Computed values

| formula | symmetry | case | functional | result |
|---|---|---|---|---|
| Fe<sub>4</sub>GaAl<sub>6</sub> | No. 107 | non-spin-polarized | DFT (r2SCAN) | mass density 5.34 g/cm^3; cohesive energy E<sub>c</sub> 3.95 eV/atom; electronic density of states at the Fermi level N(E<sub>F</sub>) 0.963 per eV per atom |
| ScRh5In4 | C2/m | - | DFT (r2SCAN) | mass density 10.30 g/cm^3; decomposition energy (negative if stable) 2 meV/atom; cohesive energy E<sub>c</sub> 4.75 eV/atom; electronic density of states at the Fermi level N(E<sub>F</sub>) 0.45 per eV per atom |
| KZnAs | No. 129 | - | r²SCAN+rVV10 | shear modulus of elasticity 20 GPa; E-modulus 51 GPa |
| Ba5Pa4O15 | P-3c1 | compare: mixture | RPBE | V<sub>0</sub> (RPBE) 18.15 Å3/atom; energy of formation E<sub>f</sub> at the RPBE level -3.189 eV/atom |